[DFT-PBE] BiTlK2 [Fm-3m, cubic]: calculated VBM–CBM gap = 0.4 eV
[r2SCAN+rVV10] CuS2 [C2, monoclinic]: ρ_calc = 3.95 g/cm^3, decomposition energy (negative if stable) = 167 meV per atom, cohesion energy = 3.48 eV atom⁻¹ [experimental value: CuS2 (pyrite type, Pa-3): density = 4.24 g/cm³]
[DFT-PBE] TmPt2In [Fm-3m]: shear modulus = 28.1 GPa, E = 79 GPa
[hybrid DFT (HSE06)] VCr2O6 [Cm, monoclinic]: E_g (HSE06) = 0.73 eV